r2SCAN+D4 run on tetragonal CaBe2N2(100) (space group I4/mcm, #140), t_film = 11.1 Å finished: surface energy σ = 2.73 J/m²
LDA (VWN) run on tetragonal LaSnSe(100) (space group P4/nmm, #129), t_film = 16.7 Å (remark: doubtful) finished: density of electronic states g(E) within roughly 0.2 eV on either side of the Fermi level = 0.452 states/eV per atom